a-HfO₂-coated a-In₃GaZn₂O₈, O vacancy with 2 Al in place of 2 Hf beside it (charge 0; 1.1 Å into the amorphous HfO2 from the interface; nearest its centre are O at 1.0 Å, Al at 1.4 Å and O at 1.4 Å) in a stack; PBEsol on HSE06 geometries (remark: atoms' shifts narrowly missed their lab check; one small model of the interface; includes a wider rearrangement of the stack; atoms move off their sites); initial-state O 1s BE shift due to the defect for the atom with the higher of 2 distinct values 3.0 Å from its center: -0.22 eV; defect-induced O 1s BE shift in the initial-state approximation (one atom, 3.1 Å from the defect center): -0.19 eV; defect-induced Zn 2p BE shift in the initial-state approximation (one atom, 3.4 Å from the defect center): 0.94 eV; defect-induced O 1s BE shift in the initial-state approximation (one atom, 3.5 Å from the defect center): -0.55 eV; defect-induced O 1s BE shift in the initial-state approximation (one atom, 3.7 Å from the defect center): 0.53 eV; defect-induced Hf 4f BE shift in the initial-state approximation (one atom, 3.7 Å from the defect center): 0.00 eV
monoclinic HfO2(001) on amorphous SiO2, O vacancy (charge +2; 3.4 Å into the monoclinic HfO2 from the interface; nearest its centre are O at 0.3 Å, Hf at 2.0 Å and Hf at 2.1 Å) in a stack; PBEsol on HSE06 geometries (remark: atoms' shifts narrowly missed their lab check; one small model of the interface; atoms move off their sites; the defect has rebonded away from its first site); initial-state O 1s BE shift due to the defect for the atom with the higher of 2 distinct values 2.6 Å from its center: 0.50 eV; defect-induced O 1s BE shift in the initial-state approximation (one atom, 2.8 Å from the defect center): 0.46 eV; change in O 1s binding energy on introducing the defect (initial-state model, single atom, lower in value of 2 kinds of site 2.9 Å from the defect centre): 0.35 eV; defect-induced O 1s BE shift without final-state effects (mean of 2 atoms 2.9 Å from the defect center, higher signed value of the 2 site types there): 0.42 eV; defect-induced O 1s BE shift in the initial-state approximation (one atom, 3.0 Å from the defect center): 0.93 eV; change in O 1s binding energy on introducing the defect (initial-state model, single atom, lower in value of 2 kinds of site 3.3 Å from the defect centre): 0.34 eV
SiO₂ on the {0001} faces of 4H-SiC, Si dangling bond (backed by three O) with As in place of the Si (charge 0; 4.7 Å into the amorphous SiO2 from the interface at the Si face (0001) of 4H-SiC; nearest its centre are As at 0.0 Å, O at 1.7 Å and O at 1.8 Å) in a stack; PBEsol on HSE06 geometries (remark: atoms' shifts narrowly missed their lab check; one small model of the interface); defect-induced O 1s BE shift in the initial-state approximation (one atom, 3.1 Å from the defect center): 0.08 eV; defect-induced Si 2p BE shift in the initial-state approximation (one atom, 3.2 Å from the defect center): -0.03 eV; defect-induced O 1s BE shift in the initial-state approximation (one atom, 3.4 Å from the defect center): -0.08 eV; change in O 1s binding energy on introducing the defect (initial-state model, single atom, lower in value of 2 kinds of site 3.5 Å from the defect centre): -0.03 eV; initial-state O 1s BE shift due to the defect for the atom with the higher of 2 distinct values 3.5 Å from its center: 0.05 eV; defect-induced O 1s BE shift in the initial-state approximation (one atom, 3.6 Å from the defect center): 0.05 eV
amorphous Al2O3 on amorphous In3GaZn2O8, O vacancy with added S (charge 0; 0.4 Å into the amorphous Al2O3 from the interface; nearest its centre are S at 0.0 Å, Al at 2.3 Å and Al at 2.4 Å) in a stack; PBEsol on HSE06 geometries (remark: atoms' shifts narrowly missed their lab check; one small model of the interface; includes a wider rearrangement of the stack); defect-induced initial-state O 1s binding-energy shift for one atom 2.9 Å from the defect center (3rd highest value among 4 site types at that distance): -0.21 eV; defect-induced initial-state O 1s binding-energy shift for one atom 2.9 Å from the defect center (2nd highest value among 4 site types at that distance): -0.06 eV; defect-induced ΔE_B(O 1s) (initial state, one atom 2.9 Å from the defect center, highest of 4 distinct values there): 0.61 eV; change in O 1s binding energy on introducing the defect (initial-state model, single atom, lower in value of 2 kinds of site 3.0 Å from the defect centre): -0.11 eV; defect-induced O 1s BE shift without final-state effects (mean of 2 atoms 3.0 Å from the defect center, higher signed value of the 2 site types there): 0.17 eV; defect-induced O 1s core-level binding energy shift (initial-state approximation, mean of 2 atoms at 3.1 Å from the defect centre): -0.25 eV
a-HfO₂-coated a-InGaZn₄O₇, Si on Zn's site with added H (charge +3; 3.7 Å into the amorphous InGaZn4O7 from the interface; nearest its centre are H at 1.4 Å, Si at 1.4 Å and O at 1.6 Å) in a stack; PBEsol on HSE06 geometries (remark: atoms' shifts narrowly missed their lab check; one small model of the interface; includes a wider rearrangement of the stack); defect-induced O 1s BE shift in the initial-state approximation (one atom, 1.6 Å from the defect center): 1.54 eV; change in O 1s binding energy on introducing the defect (initial-state model, single atom, lower in value of 2 kinds of site 1.9 Å from the defect centre): 0.61 eV; initial-state O 1s BE shift due to the defect for the atom with the higher of 2 distinct values 1.9 Å from its center: 0.90 eV; defect-induced O 1s BE shift in the initial-state approximation (one atom, 2.0 Å from the defect center): 1.66 eV; defect-induced In 3d BE shift in the initial-state approximation (one atom, 2.4 Å from the defect center): 0.93 eV; defect-induced O 1s BE shift in the initial-state approximation (one atom, 2.6 Å from the defect center): 0.47 eV
SiO₂/strained-Si₀.₅Ge₀.₅(001) (in-plane lattice constant of Si), Si dangling bond (backed by two Si and one Ge, a model of the Pb1 centre) (charge 0; spin moment 1 μB; 1.0 Å into the Si0.5Ge0.5 from the interface; nearest its centre are Si at 0.0 Å, Si at 2.3 Å and Si at 2.3 Å) in a stack; PBEsol on HSE06 geometries (remark: atoms' shifts narrowly missed their lab check; one small model of the interface; the alloy is an ordered stand-in); defect-induced O 1s BE shift in the initial-state approximation (one atom, 3.6 Å from the defect center): 0.01 eV; defect-induced Si 2p BE shift in the initial-state approximation (one atom, 3.6 Å from the defect center): 0.04 eV; defect-induced Ge 2p BE shift in the initial-state approximation (one atom, 3.7 Å from the defect center): 0.01 eV; defect-induced Si 2p BE shift in the initial-state approximation (one atom, 3.7 Å from the defect center): -0.02 eV; defect-induced Si 2p core-level binding energy shift (initial-state approximation, mean of 2 atoms at 3.9 Å from the defect centre): -0.01 eV; defect-induced O 1s BE shift in the initial-state approximation (one atom, 3.9 Å from the defect center): -0.02 eV
monoclinic HfO2(001) between Ti3AlC(001) electrodes, Cl on C's site (0.8 Å into the electrode from the electrode's outer plane; nearest its centre are Cl at 0.0 Å, Ti at 2.3 Å and Ti at 2.3 Å) in a stack; PBEsol on r²SCAN geometries (remark: atoms' shifts narrowly missed their lab check; one small model of the interface; includes a wider rearrangement of the stack; the stack's own moments are left out); defect-induced O 1s BE shift in the initial-state approximation (one atom, 3.2 Å from the defect center): 0.07 eV; defect-induced Al 2p BE shift in the initial-state approximation (one atom, 3.2 Å from the defect center): -0.08 eV; defect-induced Ti 2p BE shift in the initial-state approximation (one atom, 3.3 Å from the defect center): -0.07 eV; defect-induced O 1s BE shift in the initial-state approximation (one atom, 3.9 Å from the defect center): 0.32 eV; change in O 1s binding energy on introducing the defect (initial-state model, single atom, lower in value of 2 kinds of site 4.0 Å from the defect centre): 0.04 eV; initial-state O 1s BE shift due to the defect for the atom with the higher of 2 distinct values 4.0 Å from its center: 0.33 eV
Al2O3 on Ga-terminated GaAs(001), Ga dangling bond (backed by two As and one O) with added Cl (charge 0; 0.2 Å into the GaAs from the interface; nearest its centre are Cl at 1.1 Å, Ga at 1.1 Å and O at 2.4 Å) in a stack; PBEsol on HSE06 geometries (remark: atoms' shifts narrowly missed their lab check; one small model of the interface); change in O 1s binding energy on introducing the defect (initial-state model, single atom, lower in value of 2 kinds of site 3.6 Å from the defect centre): -0.27 eV; initial-state O 1s BE shift due to the defect for the atom with the higher of 2 distinct values 3.6 Å from its center: -0.08 eV; defect-induced Ga 2p BE shift in the initial-state approximation (one atom, 3.7 Å from the defect center): -0.02 eV; defect-induced Al 2p core-level binding energy shift (initial-state approximation, mean of 2 atoms at 3.9 Å from the defect centre): -0.04 eV; defect-induced O 1s BE shift in the initial-state approximation (one atom, 3.9 Å from the defect center): 0.01 eV; defect-induced Al 2p BE shift in the initial-state approximation (one atom, 4.0 Å from the defect center): -0.02 eV
Al2O3 on GaN(0001), O vacancy with added 2 H (charge +2; 0.9 Å into the amorphous Al2O3 from the interface at the Ga face (0001) of GaN; nearest its centre are H at 1.0 Å, H at 1.8 Å and Al at 1.8 Å) in a stack; PBEsol on HSE06 geometries (remark: atoms' shifts narrowly missed their lab check; one small model of the interface; the glass has partly ordered); defect-induced O 1s BE shift in the initial-state approximation (one atom, 4.5 Å from the defect center): 0.62 eV